crystal & space group & system & method & remark & result \\
\hline
Si adatom on TiSi(001) (FeB prototype, Si/Ti termination) & - & bulk-truncated surface, most stable termination & RPBE & the same calculation in r2SCAN missed its lab check on pure metals' adatoms; this ideal face wouldn't be stable in equilibrium & migration barrier (along [010]) 0.96 eV; migration barrier (across [010]) 1.50 eV \\
gas-phase dissociation YCl2(NHMe) → YCl2 + NHMe & - & - & ωB97M-V//ωB97X-D3(BJ) & not checked against measurements & bond dissociation energy at 0 K 4.04 eV \\
amorphous Si2N2O with 1.7 NH2, 3.4 OH and 3.4 NH per nm² & - & surface Si atom (bonded to O and 3 N; 3.4 Å below the surface's top heavy atom; one of 3 alike) & HSE06 ΔSCF on r2SCAN+rVV10 geometries & its lab check passed, but had no case like this; one small patch, and a learned potential made the glass; the surface is metastable, as it has a lower form & core-level Si 2p3/2 binding energy (from the vacuum level, calibrated to one measured line) 106.59 eV; core-level Si 2p3/2 binding-energy shift (relative to the substrate's own line) -0.12 eV \\
O-covered Ir(111) (0.25 ML, fcc sites, 2×2) & - & O atom (in CO; bonded to C) of reacted CoCp(CO)2 (split into C6H5CoO (on Ir) and CO (on Ir)), 0.98 nm⁻² coverage & RPBE ΔSCF on r2SCAN+rVV10 geometries & not checked against measurements; other products may be lower & core-level O 1s binding-energy shift (relative to O bonded to C in gaseous CoCp(CO)2, after adding the adsorbate-free surface's work function) -1.20 eV \\
F⁻ attack on a Si(OH)F2-OSiH3 cluster representing SiO2 with Si–O bond rupture in aqueous medium & - & no further explicit waters, etchant at 1 mol/L, associative path & r2SCAN-D4/SMD//B3LYP-D4 & this method missed its lab check; with so few waters the separated reactants lie too high, so the etchant seems too reactive & Gibbs energy barrier at 25 °C (largest rise from the reactants or any minimum reached first) 85.4 kJ/mol; log10 of the Eyring rate per bond in s⁻¹ (25 °C, 1 mol/L of etchant) -2.2 \\
the gas-phase dissociative electron attachment e⁻ + SnFBr3 → SnBr3⁻ + F & - & - & ωB97M-V//ωB97X-D3(BJ) & not checked against measurements & thermochemical threshold energy at 0 K 0.52 eV \\
fluorinated (111) facet of bixbyite-phase In2O3 with 3.4 bridge-bonded F per nm² & - & etch step HF(g) → F (on 1 In) + H (on 1 O) (HF splitting its H-F bond, starting over In and O), periodic slab with a lateral area of 1.78 nm² & RPBE//r2SCAN+rVV10 & not checked against measurements & adsorption energy before reaction (negative if bound) -0.55 eV; reaction energy (from the separated reactants to the product) -0.57 eV \\
gaseous ZnEt(OSiMe3) & - & name: ethyl(trimethylsiloxo)zinc & ωB97M-V//ωB97X-D3(BJ) & the ion is at best metastable & Zn 4s share of the extra electron's orbital in the relaxed anion 44 %; C 2p share of the extra electron's orbital in the relaxed anion 13 %; C 2s share of the extra electron's orbital in the relaxed anion 5 %; O 2p share of the extra electron's orbital in the relaxed anion 4 %; share of the extra electron's orbital in the relaxed anion that lies outside the free atoms' occupied shells 29 %; root-mean-square radius of the extra electron's orbital in the relaxed anion 2.4 Å \\
W2CoB2 & Immm & relaxed using the r2SCAN functional, a the shortest axis and c the longest & r2SCAN meta-GGA & - & ballistic conductance per area (across the (001) plane) 0.555 ×10¹⁵ S/m²; ballistic conductance per area (across the (100) plane) 0.727 ×10¹⁵ S/m²; ballistic conductance per area (across the (010) plane) 0.829 ×10¹⁵ S/m²; ballistic conductance per area (across the (110) plane) 0.750 ×10¹⁵ S/m²; ballistic conductance per area (across the (101) plane) 0.702 ×10¹⁵ S/m²; ballistic conductance per area (across the (011) plane) 0.761 ×10¹⁵ S/m² \\
gaseous WMe4 & - & name: tetramethyltungsten & PBE0-D3(BJ)//ωB97X-D3(BJ) & not checked against measurements & vertical ionization energy 6.82 eV; adiabatic ionization energy 6.53 eV; adiabatic electron affinity -0.04 eV; anion vertical detachment energy 0.60 eV \\
amorphous In-Ga-Zn-O (In:Ga:Zn = 1:3:6) & - & O atom (bonded to 3 Zn; 3.37 Å from the defect) at an O vacancy (charge +2; the missing O was bonded to 2 Ga and 2 Zn; nearest metals Zn at 2.4 Å, Ga at 2.4 Å, Zn at 2.5 Å, Ga at 3.0 Å and Zn at 3.1 Å) & HSE06 on r2SCAN geometries & such values missed their lab check; a learned potential made the glass & quadrupole coupling C_Q of ¹⁷O 5.21 MHz \\
H-capped silicon (100)-(2×1) surface, one H on each atom of the dimers & - & inhibitor layer of aniline (bound by aniline → C6H6N* + H*, opening a bond of the surface), lateral cell area: 1.18 nm² & r2SCAN+rVV10 & this method missed its lab check on layers' densities and losses; this layer may not form & reaction energy per added molecule (from 0 to 0.8 per nm²) -0.59 eV; reaction energy per added molecule (from 0.8 to 1.7 per nm²) -0.95 eV; reaction energy per added molecule (from 1.7 to 2.5 per nm²) -0.40 eV; reaction energy per added molecule (from 2.5 to 3.4 per nm²) -0.51 eV \\